DFT results

## BiTe<sub>2</sub> (space group P-3m1, trigonal)
optB86b-vdW results
density ρ: 7.66 g/cc
signed distance to the hull of all other phases (positive above): 92 meV atom⁻¹
N(E<sub>F</sub>): 0.72 per eV per atom

## Mg<sub>2</sub>Si<sub>5</sub>As<sub>8</sub> (space group P-42m, tetragonal)
r2SCAN results
density ρ: 3.87 g/cc
cohesive energy (E<sub>coh</sub>): 3.51 eV/atom

## BiO2F (space group P4/mmm)
r2SCAN results
density ρ: 6.00 g/cc
signed distance to the hull of all other phases (positive above): 489 meV atom⁻¹
cohesive energy (E<sub>coh</sub>): 3.19 eV/atom
N(E<sub>F</sub>): 0.22 per eV per atom

## Sc<sub>2</sub>Au<sub>3</sub>Sb<sub>3</sub> (space group Imm2, orthorhombic)
r2SCAN results
density ρ: 8.75 g/cc
signed distance to the hull of all other phases (positive above): -46 meV atom⁻¹
cohesive energy (E<sub>coh</sub>): 3.92 eV/atom